β-ZrF$_{4}$(100) slab with one ZrF$_{4}$ unit added, ligand transfer F* + Al(CH3)3 → CH3* + AlF(CH3)2, which hands CH3 to the added Zr atom (originally bonded to 6 F), surface unit cell of 1.54 nm² by RPBE//r2SCAN+rVV10 (remark: r2SCAN+rVV10 missed its lab check on barriers; a lower path may exist; the product has a lower form) -> overall energy barrier, desorption included (largest energy rise from any state to any later state) 1.54 eV
amorphous mixed oxide of indium, gallium and zinc in the atomic proportions 3:1:2, O atom (bonded to 1 In and 2 Ga; 2.23 Å from the defect) at an O vacancy holding two H (charge +2; as one H on metal and a hydroxyl; the missing O was bonded to 4 In; nearest metals In at 2.0 Å, In at 2.2 Å, In at 2.3 Å, In at 2.5 Å and Ga at 3.5 Å) by LAK on r2SCAN geometries (remark: such values missed their lab check; a learned potential made the glass; includes a lasting rearrangement of the glass) -> C_Q (e²qQ/h) of ¹⁷O 3.45 MHz
the reaction CH3CH2CH2C* → CH3CH2CHC* + H* on Si-terminated ZrSi2(021) (axes c < a < b) by r2SCAN+rVV10//rev-vdW-DF2 (remark: not checked against measurements) -> reaction energy E$_{rxn}$, non-interacting separate adsorbates 0.13 eV
gas-phase ion-pair formation e⁻ + GeHMe2Cl → GeMe2Cl⁺ + H⁻ + e⁻ by r2SCAN-D4//ωB97X-D3(BJ) (remark: not checked against measurements) -> thermochemical threshold E$_{th}$(0 K) 9.71 eV
single Rh adatom on Rh(111) with B preadsorbed at 23.8 × 10¹⁴ atoms/cm², 1.01 nm² surface supercell by rev-vdW-DF2 (remark: the surface itself rearranges; the layer rearranges into a lower form than its reference; an adsorbed state may be short-lived; the layer has a lower arrangement that the search missed) -> shortest Rh–B bond length between adsorbate and surface 1.94 Å, shortest rhodium-rhodium bond from adsorbate to surface 3.00 Å
second transition state in the aqueous cleavage of the Si-N bond of SiH2(NH2)-NHSiH3 (a cluster model of hydrogen-rich nitride or polysilazane) by HF with H3O⁺, 3 further explicit waters, etchant at 1 mol/L, its parts already together, associative path; at this point: 4 H transfers by B3LYP-D4/C-PCM -> internuclear distance of the scissile Si–N bond to the leaving group 1.822 Å, unsigned wavenumber of the imaginary mode 534 cm⁻¹
cubic Ge in Fd$\bar{3}$m, Frank partial of vacancy type, b = 1/3⟨111⟩, line direction ⟨110⟩, stacking fault on (111), lowest-energy core structure found, dislocation dipole array with core separation 16 Å by dielectric-dependent r2SCAN hybrid on r2SCAN geometries (remark: the same calculation in HSE06 missed its lab check; the cell has little or no gap, so it may not be converged; an electronic state is unsure) -> highest occupied level relative to the bulk VBM (bulk band gap 0.59 eV) -0.01 eV, lowest unoccupied level relative to the bulk VBM (bulk band gap 0.59 eV) 0.10 eV
gas-phase reaction YCp2H → YCp2 + H by a collision-limit estimate on r2SCAN-D4//PBE0-D3(BJ) (remark: not checked against measurements) -> common logarithm of an upper bound on the high-pressure-limit rate constant in s⁻¹ at 200 °C -17.3, common logarithm of an upper bound on the high-pressure-limit rate constant in s⁻¹ at 300 °C -11.4, common logarithm of an upper bound on the high-pressure-limit rate constant in s⁻¹ at 400 °C -7.3
bare CoSi2(111), ending in a Si-Co-Si trilayer, surface Si atom (bonded to 3 Co and 3 Si, and to C of the adsorbate; 0.1 Å below the adsorbate-free surface's top heavy atom) beside intact adsorbed pyrrole, coverage 0.91 per nm² by r2SCAN+rVV10 -> shortest Si–Co bond length 2.27 Å, largest bond length d(Si–Co) 2.30 Å, Si-Si bond length (min) 2.57 Å, maximum Si–Si bond length 2.60 Å, r(Si_surf–C_ads) 2.14 Å
a-In-Zn-O (cation ratio In:Zn = 5:1), O atom (bonded to 3 In; 3.64 Å from the defect) at an O vacancy holding one H (charge +1; as H on metal; the missing O was bonded to 4 In; nearest metals In at 2.0 Å, In at 2.2 Å, In at 2.8 Å, In at 3.0 Å and In at 3.6 Å) by r²SCAN (remark: not checked against measurements; a learned potential made the glass; without the cell's charged background, about 0.2 eV higher per unit of positive charge; with the core hole its sign may differ) -> O 1s binding energy shift without final-state effects, relative to the O average in the defect-free film 0.04 eV, ΔE$_{B}$(O 1s, initial state) with respect to the same site in the defect-free cell 0.00 eV
2H-MoS$_{2}$, substitutional Pt on the Mo site (PtMo), chemical potentials referenced to the elemental phases by r2SCAN+rVV10 with HSE06 band edges (remark: not checked against measurements) -> formation energy ΔE$_{f}$ with the Fermi level at the center of the bandgap 5.00 eV, lowest-formation-energy charge state at midgap -1 e
F⁺ fragment ion production via e⁻ + RuF₃(OH) → RuF₂(OH) + F⁺ + 2e⁻ in the gas phase by r2SCAN-D4//ωB97X-D3(BJ) (remark: not checked against measurements; a ground state's spin is unsure) -> thermochemical threshold E$_{th}$(0 K) 21.46 eV
wurtzite GaN in P63mc, F on N's site, net spin 0 μB at charge +2 and 1 μB at charge +1 by DD-r2SCAN (remark: one charge is never the lowest (negative U); such values missed their lab check) -> relaxation energy in charge state +2, from the equilibrium geometry of charge state +1 1.32 eV
gaseous CdF, name: cadmium monofluoride by binary-encounter-Bethe (BEB) theory on Hartree-Fock orbitals with an ωB97M-V threshold (remark: not checked against measurements) -> total ionisation cross section σ$_{ion}$ for 10 eV electrons 0.123 Å², total ionisation cross section σ$_{ion}$ for 12 eV electrons 0.362 Å², total ionisation cross section σ$_{ion}$ for 15 eV electrons 0.749 Å², total ionisation cross section σ$_{ion}$ for 20 eV electrons 1.56 Å², total ionisation cross section σ$_{ion}$ for 30 eV electrons 3.01 Å², total ionisation cross section σ$_{ion}$ for 50 eV electrons 4.47 Å²
fluorinated monoclinic HfO2(001), with 7.6 bridging F per nm², after adsorbing 7.6 HF per nm², 1.05 nm² cell by r2SCAN+rVV10 (remark: a rebuilt layer, which a real surface needn't reach; the starting surface has a lower form) -> ⟨q$_{Bader}$⟩, added H, CN_O = 1 0.65 e, r(H-O), average bond length for added H atoms bonded to 1 O 0.972 Å
Cu2O(100) with 5.6 bridging OH per nm² (a model of copper's native oxide), reaction O-H* + HfCpCl3 → O-Hf(C5H5)Cl2* + HCl (HfCpCl3 = trichloro(cyclopentadienyl)hafnium), 1.43 nm² cell by optB88-vdW//r2SCAN+rVV10 (remark: r2SCAN+rVV10 missed its lab check on barriers) -> TS energy relative to separated reactants -0.63 eV
cubic Rh$_{2}$As in Fm$\bar{3}$m by r2SCAN + spin-orbit coupling (remark: not checked against measurements) -> product of bulk resistivity and electron mean free path, ρ₀λ, for constant mean free path 10.4 ×10⁻¹⁶ Ω m²
the gas-phase reaction BH2OCH(CH2N(CH3)2)(CH3) → BH2OCH(CH2NCH3)(CH3) + CH3 by ωB97M-V//PBE0-D3(BJ) (remark: not checked against measurements) -> reaction enthalpy at 298 K 301.9 kJ mol⁻¹
two-atom system of uncharged Be and Tl in free space, pair energy minus the sum of the isolated-atom energies, lowest state found by scalar-relativistic ωB97M-V (remark: not checked against measurements; lacks spin-orbit coupling, which matters here) -> pair potential V(r) at r = 1.3 Å 15.28 eV, pair potential V(r) at r = 1.4 Å 10.48 eV, pair potential V(r) at r = 1.5 Å 7.217 eV, pair potential V(r) at r = 1.6 Å 4.995 eV, pair potential V(r) at r = 1.8 Å 2.180 eV, pair potential V(r) at r = 2 Å 0.697 eV
ZnTe in F-43m, Be on Zn's site at the coherent twin boundary on (111), a rotation twin, charge 0 by HSE06 on r2SCAN geometries (remark: not checked against measurements) -> E$_{seg}$ at the site nearest the fault plane, negative for binding 0.016 eV, segregation energy at the lowest-energy site near the fault (negative = bound) -0.001 eV
clean Mo(110) surface, reaction MoCl5 → MoCl4* + Cl* at a full inhibitor layer of methanethiol (bound by MeSH → CH3S* + ½ H2; 7.8 per nm²), 1.54 nm² surface unit cell by r2SCAN+rVV10 (remark: not checked against measurements; an unconfirmed saddle; the adsorbed precursor is ionized, so this holds only at about one per cell) -> surface reaction barrier starting from the adsorbed state 1.29 eV
extra lithium atom in compacted amorphous SiO$_{2}$, Fermi level at the middle of the band gap by r²SCAN (remark: not checked against measurements; the glass is a bond-switching model) -> preferred charge state 1 e
cyclo[CH(SiCl$_{2}$)CHCHCHCH](ad) → C5H5(ad) + SiCl$_{2}$(ad) step on the Si termination of C49-TiSi$_{2}$(021) (unit cell with a < c < b) by r2SCAN+rVV10//rev-vdW-DF2 (remark: not checked against measurements) -> reaction energy E$_{rxn}$, non-interacting separate adsorbates -0.04 eV
an isolated pair of neutral Li and O atoms, lowest electronic state found, relative to the separate atoms by scalar-relativistic PBE0 (remark: not checked against measurements) -> pair potential V(r) at r = 0.25 Å 396.9 eV, pair potential V(r) at r = 0.3 Å 259.7 eV, pair potential V(r) at r = 0.35 Å 175.8 eV, pair potential V(r) at r = 0.4 Å 122.8 eV, pair potential V(r) at r = 0.45 Å 88.58 eV, pair potential V(r) at r = 0.5 Å 65.96 eV
fluorosilicate glass (SiOF) with 7 atomic percent fluorine (model composition Si$_{36}$F$_{8}$O$_{68}$), reaction Si-F + HBr → Si-Br + HF of one molecule with one Si-F bond, arithmetic mean across 3 typical bonds by rev-vdW-DF2 on r2SCAN+rVV10 geometries (remark: barely checked against measurements; the glass is a bond-switching model; probably about 0.2 eV too low, to judge by coupled cluster on molecules) -> transition state energy E$_{TS}$ (referenced to the free gas and pristine glass) 1.58 eV, reaction barrier measured from the molecule's most stable state beside the bond 1.85 eV
non-crystalline SiCN hydrogenated to 39 at.% H (cell formula Si$_{36}$N$_{22}$C$_{28}$H$_{54}$), reaction Si-CH3 + H2 → Si-H + CH4 of one molecule with one Si-CH3 bond, one representative site: d(Si–C) = 1.88 Å, attacked Si neighbors 4 C, leaving C neighbors 3 H + 1 Si, ∠Si–C–X = 107°, 113°, 115° from this bond by r2SCAN+rVV10 (remark: the glass is a bond-switching model) -> zero-point energy correction to the pre-reaction complex energy (relative to the free gas and the empty glass) 0.03 eV, ZPVE correction to the reaction energy (free molecule and guest-free glass as reactants, by-product released to the gas phase) 0.17 eV
the gas-phase reaction Pb(NEtMe)2 → Pb(NHMe)(NEtMe) + C2H4 by PBE0-D3(BJ) -> modulus of the imaginary harmonic frequency of the transition structure 1200 cm⁻¹, breaking C-H bond length in the transition state 1.657 Å, breaking N-C bond length in the transition state 1.522 Å, N···H separation in the TS structure for the nascent bond 1.172 Å
the reaction Nb(CH3NCH2)(N(CH3)2)4* → Nb(N(CH3)2)4* + CH3NCH2* on Si-terminated NbSi2(10-12) by harmonic transition-state theory on optB88-vdW//rev-vdW-DF2 (remark: the same calculation in rev-vdW-DF2 missed its lab check on barriers; the barrier may be far too high, as the path may not begin at the reactant's lowest pose) -> log10 k$_{f}$(200 °C) in s⁻¹ 5.1, log10 k$_{f}$(300 °C) in s⁻¹ 6.5, log10 k$_{f}$(400 °C) in s⁻¹ 7.5, 300 °C reverse rate constant per site at unit coverages, log10(k/s⁻¹) -4.1
single Co atom on unsupported single-vacancy (SV) graphene, one C removed and the 3 vacancy-edge atoms exchanged for N by RPBE on r2SCAN+rVV10 geometries (remark: not checked against measurements; leaving the opening costs more) -> permeation barrier across the sheet, referenced to the landing site 1.78 eV
1H-WSe$_{2}$ monolayer, free-standing, with one top-side Se point vacancy and one Li atom, relaxed adsorption configuration, approached from below by r2SCAN+rVV10 (remark: this method missed its lab check) -> vertical displacement from the sheet midplane, upward positive -3.18 Å
gas-phase dissociative electron attachment e⁻ + TaMeCl3 → TaCl3⁻ + CH3 by ωB97M-V//ωB97X-D3(BJ) (remark: not checked against measurements; a ground state's spin is unsure) -> thermochemical threshold E$_{th}$(0 K) 1.52 eV
SiFI₃* on Co/Si-terminated CoSi(100) by detailed balance with unit sticking on r2SCAN+rVV10//rev-vdW-DF2 (remark: the same calculation in rev-vdW-DF2 missed its lab check on binding energies; the slab's lower magnetic state isn't used) -> log10 k$_{des}$(200 °C) in s⁻¹ -13.9, log10 k$_{des}$(300 °C) in s⁻¹ -8.6, log10 k$_{des}$(400 °C) in s⁻¹ -4.8